## BaLaNO(11-20) surface (R3m), d_slab = 7.5 Å
r²SCAN results
surface energy γ: 0.81 J/m2

## FeNb2V3(10-10) surface (P6_3/mmc), d_slab = 8.6 Å
GGA-PBEsol results
surface energy γ: 2.94 J/m2

## CaCo2B2N (I4/mmm), (100) surface, 6.9 Å film
PET-OMat-S (machine-learned potential) results
surface energy γ: 1.86 J/m2

## ScZn2Zr(110) surface (Fm-3m), d_slab = 9.3 Å
PET-MAD-S 1.6 (machine-learned potential) results
surface energy γ: 1.61 J/m2

## AlMo(100) surface (P4/nmm), d_slab = 6.4 Å
r2SCAN+SOC results
surface energy γ: 2.72 J/m2

## ZnSe (zinc selenide) (R3m), (11-20) facet, d_slab = 8.0 Å
LDA results
remark: doubtful: it includes the strain energy of another functional's geometry
surface energy γ: 0.53 J/m2
measured: ZnSe (F-43m): surface energy 0.6 J/m² ((110) face, fracture energy, fracture experiments)

## L21 AlFe2Ti(110) surface, d_slab = 6.1 Å
r²SCAN results
remark: doubtful
surface energy γ: 2.18 J/m2

## Ag3CsSe2(100) surface (C2/m), d_slab = 15.2 Å
r²SCAN results
surface energy γ: 0.45 J/m2

## Ag2GeHgS2Se2(110) surface (Fmm2), d_slab = 14.4 Å
GGA-PBEsol results
surface energy γ: 0.44 J/m2

## Cu2O (P43212), (100) surface, 3.7 Å film
WC results
remark: doubtful: it includes the strain energy of another functional's geometry
surface energy γ: 0.80 J/m2

## AgAl3Ni2(11-20) surface (P3m1), d_slab = 4.2 Å
GGA-PBEsol results
surface energy γ: 1.60 J/m2

## Y3Ru2Ni (P4/mmm), (101) surface, 9.6 Å film
PET-OMat-S (machine-learned potential) results
surface energy γ: 1.55 J/m2